{"formula": "Fe3CoB4", "sg": "Imm2", "case": "+1% uniaxial strain along [100], other dimensions held", "xc": "SCAN", "density of states within about 0.2 eV of the Fermi level [states/eV per atom]": 0.385, "spin polarisation near the Fermi level [%]": -41.31, "largest spin moment on one atom [μB]": 2.020, "energy relative to the unstrained cell [meV/atom]": 1.270, "uniaxial stress, positive in tension [GPa]": 4.653}